First-principles data

Si(100)-(2×1), with one NH2 and one H on each dimer, and every NH2 on the same side of the row, reaction [C4H9S]* + MoO2Cl2 → Cl* + [C4H9S]MoO2Cl at a full inhibitor layer of butanethiol (bound by BuSH + NH2* → C4H9S* + NH3; 3.4 per nm²), less one molecule per cell,, 1.18 nm² cell, gas at 10 Pa | transition-state theory on r2SCAN+rVV10 (remark: not checked against measurements; with estimated vibrations) | log10 of the prefactor of the reaction from the adsorbed state in s⁻¹ at 400 °C: 10.7 | log10[k(400 °C)/s⁻¹] for the adsorbed precursor state reacting: 0.7
clean (100) surface of TiN, reaction AlH3(NMe3) → AlH3* + NMe3* (AlH3(NMe3) = trihydrido(trimethylamine)aluminium) at a full inhibitor layer of aniline (bound by aniline → C6H6N* + ½ H2; 4.5 per nm²), 1.78 nm² supercell, gas pressure 10 Pa | transition-state theory on r2SCAN+rVV10 (remark: not checked against measurements; a higher saddle may lie on the way; from a constrained structure, not a true saddle; its electronic state is in doubt; the inhibitors move aside, over an unknown barrier; with estimated vibrations) | log10 of the prefactor of the reaction from the adsorbed state in s⁻¹ at 250 °C: 12.5 | log10[k(250 °C)/s⁻¹] for the adsorbed precursor state reacting: -9.9
bare Cu(111), reaction [C6H5N]H* + AlH3(NMe3) → [C6H5N]AlH2(NMe3)* + H2 (AlH3(NMe3) = trihydrido(trimethylamine)aluminium) at a full inhibitor layer of aniline (bound by aniline → C6H6N* + ½ H2; 5.4 per nm²), 1.48 nm² cell, gas at 10 Pa | transition-state theory on r2SCAN+rVV10 (remark: not checked against measurements; from a constrained structure, not a true saddle; with estimated vibrations) | log10 of the prefactor of the reaction from the adsorbed state in s⁻¹ at 250 °C: 12.3 | log10[k(250 °C)/s⁻¹] for the adsorbed precursor state reacting: -29.2
clean Ru(0001), reaction MoCl5 → MoCl4* + Cl* at a full inhibitor layer of butanethiol (bound by BuSH → C4H9S* + ½ H2; 5.7 per nm²), 1.57 nm² supercell, gas pressure 10 Pa | transition-state theory on r2SCAN+rVV10 (remark: not checked against measurements; each molecule is taken to wait as the bound ion; from a constrained structure, not a true saddle; the adsorbed precursor is ionized, so this holds only at about one per cell; the inhibitors move aside, over an unknown barrier; the top may be a constrained point on the way into the layer; with estimated vibrations) | log10 of the prefactor of the reaction from the adsorbed state in s⁻¹ at 400 °C: 11.8
amorphous HfO2 with 6.7 OH per nm², reaction O-[C2H6ClSi]* + HfCl4 → O-HfCl3* + [C2H6ClSi]Cl at a full inhibitor layer of dichlorodimethylsilane (bound by SiMe2Cl2 + H* → SiC2H6Cl* + HCl; 3.3 per nm²), less one molecule per cell,, 1.19 nm² cell, gas at 10 Pa | transition-state theory on r2SCAN+rVV10 (remark: not checked against measurements; an unconfirmed saddle; one patch of a glass that a learned potential made; with estimated vibrations) | log10 of the prefactor of the reaction from the adsorbed state in s⁻¹ at 250 °C: 13.1 | log10[k(250 °C)/s⁻¹] for the adsorbed precursor state reacting: -5.9
clean Co(0001), reaction Ru(EtCp)(dmpd) → Ru(EtCp)* + dmpd* (Ru(EtCp)(dmpd) = (2,4-dimethylpentadienyl)(ethylcyclopentadienyl)ruthenium), 0.84 nm² supercell, gas pressure 10 Pa | transition-state theory on r2SCAN+rVV10 (remark: this method missed its lab check on sticking probabilities; a lower, reacted state exists; crowded by its periodic images; with estimated vibrations) | log10 of the prefactor of the reaction from the adsorbed state in s⁻¹ at 250 °C: 12.4 | log10[k(250 °C)/s⁻¹] for the adsorbed precursor state reacting: 7.4
clean (010) surface of orthorhombic NiSi (Pnma, b < a and b < c), reaction Hf(NMe2)4 → Hf(NMe2)3* + NMe2* (Hf(NMe2)4 = tetrakis(dimethylamido)hafnium) at a full inhibitor layer of aniline (bound by aniline → C6H6N* + H*; 2.7 per nm²), less one molecule per cell,, 1.13 nm² supercell, gas pressure 10 Pa | transition-state theory on r2SCAN+rVV10 (remark: not checked against measurements; an unconfirmed saddle; the slab has a lower form; with estimated vibrations) | log10 of the prefactor of the reaction from the adsorbed state in s⁻¹ at 250 °C: 8.2 | log10[k(250 °C)/s⁻¹] for the adsorbed precursor state reacting: 0.5
clean W(110), reaction TaCl5 → TaCl4* + Cl* at a full inhibitor layer of aniline (bound by aniline → C6H6N* + ½ H2; 2.7 per nm²), 1.48 nm² supercell, gas pressure 10 Pa | transition-state theory on r2SCAN+rVV10 (remark: not checked against measurements; an unconfirmed saddle; with estimated vibrations) | log10 of the prefactor of the reaction from the adsorbed state in s⁻¹ at 400 °C: 13.2 | log10[k(400 °C)/s⁻¹] for the adsorbed precursor state reacting: 12.1
amorphous Ta2O5 with 4.7 OH per nm², carrying the product of O-H* + Mo(C6H6)2 → O-Mo(C6H6)(C6H6·H)*, reaction Mo(C6H6)(C6H6·H)* + H2 → MoH(C6H6)(C6H6·H)* + H* (with that H on an atom that held the fragment), 1.27 nm² cell, gas at 10 Pa | transition-state theory on r2SCAN+rVV10 (remark: not checked against measurements; a lower path may exist; one patch of a glass that a learned potential made; the slab has a lower form; with estimated vibrations) | log10 of the prefactor of the reaction from the adsorbed state in s⁻¹ at 250 °C: 11.5 | log10[k(250 °C)/s⁻¹] for the adsorbed precursor state reacting: -1.0
clean Mo(110), reaction Mo(CO)6 → Mo(CO)5* + CO* at a full inhibitor layer of trimethylamine (bound by NMe3 → C3H8N* + ½ H2; 3.3 per nm²), 1.54 nm² supercell, gas pressure 10 Pa | transition-state theory on r2SCAN+rVV10 (remark: not checked against measurements; from a constrained structure, not a true saddle; the rate leaves out the wait in a deeper state, so may be far too fast; the top may be a constrained point on the way into the layer; the top may be too high; with estimated vibrations) | log10 of the prefactor of the reaction from the adsorbed state in s⁻¹ at 250 °C: 9.4 | log10[k(250 °C)/s⁻¹] for the adsorbed precursor state reacting: 11.5 | log10 of the rate constant of the reverse reaction in s⁻¹ at 250 °C: -7.2 | log10 of the reaction probability at 250 °C: -1.2
bare cubic TaN(100), distorted, reaction HfCp(OMe)3 → C8H13HfO3* + H* (by C-H scission, with the H going to the surface's N; HfCp(OMe)3 = (cyclopentadienyl)trimethoxohafnium), 1.54 nm² cell, gas at 10 Pa | transition-state theory on r2SCAN+rVV10 (remark: this method missed its lab check on sticking probabilities; the ideal slab's distortion is peculiar to this cell) | log10 of the prefactor of the reaction from the adsorbed state in s⁻¹ at 250 °C: 12.6 | log10[k(250 °C)/s⁻¹] for the adsorbed precursor state reacting: 1.5
amorphous SiO2 with 4.1 OH per nm², reaction O-H* + HfCl4 → O-HfCl3* + HCl at a full inhibitor layer of phenylphosphonic acid (bound by PhPO3H2 + OH* → PC6H6O3* + H2O; 3.4 per nm²), 1.45 nm² cell, gas at 10 Pa | transition-state theory on r2SCAN+rVV10 (remark: not checked against measurements; a surface atom is drawn up, over an unknown barrier; from a constrained structure, not a true saddle; one patch of a glass that a learned potential made; the slab has a lower form; the top is only an upper limit; the top may be a constrained point on the way into the layer; with estimated vibrations) | log10 of the prefactor of the reaction from the adsorbed state in s⁻¹ at 250 °C: 13.1